DD-PBE0 on HSE06 geometries predicts that N on O's site next to a vacancy of In in bixbyite In2O3 (Ia-3) (charge +1, spin 1/2, on the In site with 6 O at a mean 2.19 Å, about C1 symmetry, nucleus: In with 5 O at 2.08 to 2.22 Å, 3.43 Å from the atom with the most spin) (remark: this charge is never the stable one; the isotropic part lacks core polarization) has an isotropic ¹¹⁵In hyperfine coupling a of 13.4 MHz and an axial ¹¹⁵In hyperfine coupling b (A∥ = a + 2b) of 1.23 MHz.